First-principles data

According to HSE, Ga2Pd4Mg3 (P-3m1, #164) (biaxially strained by -1.2% in the (0001) plane) has a calculated band gap of 0.00 eV.
At the SevenNet-l3i5 (machine-learned potential) level, In2CoCa (Cmcm, #63) shows an energy of formation of -0.22 eV per atom.